Computed values

Co5ZnGe3 in P63/mcm by r²SCAN => E_f 0.02 eV/atom
C24H24Cl2N8O4Pt in P-1, triclinic by r2SCAN+rVV10 => ⟨V_Bader⟩(Pt) 19.6 Å³, ⟨V_Bader⟩(C) 9.5 Å³, ⟨V_Bader⟩(O) 17.8 Å³, ⟨V_Bader⟩(N) 14.4 Å³, ⟨V_Bader⟩(H) 4.6 Å³, ⟨V_Bader⟩(Cl) 35.5 Å³
Hf2TiAlN in P4/mmm, tetragonal by r²SCAN => imaginary part of the dielectric constant due to interband transitions at 3 eV 20, imaginary part of the dielectric constant due to interband transitions at 5 eV 7.6
LaSc(BO3)2 in R-3, rhombohedral by r²SCAN => occupation n_2p per B atom 1.0, B 2p-band center vs. VBM (occupied states) -4.09 eV, occupation n_2p per O atom 4.9, O 2p-band center vs. VBM (occupied states) -2.41 eV
YNi6Si4 in P-6m2, hexagonal by r²SCAN => nearest-neighbour bond length d(Ni–Si) 2.28 Å, nearest-neighbour bond length d(Y–Si) 2.90 Å
K2TeSe4 in C2/m, monoclinic by r2SCAN+rVV10 => hole effective mass along the b axis 0.32 m_e, hole effective mass at 8° from the c* axis 0.61 m_e, hole eff. mass (8° from a) 1.4 m_e
Ho2Zn17 in R-3m by r²SCAN => worst-axis ρ_0λ 20.5 ×10⁻¹⁶ Ω m²
FeOF3 in P-1, triclinic by r2SCAN+U+rVV10 shifted to the HSE06 gap => index of refraction at 589 nm for light polarized 4° from the c-axis 1.43, refractive index n for 589 nm light polarised nearly normal to the b–c plane 1.50, refractive index at 589 nm normal to the ac plane 1.58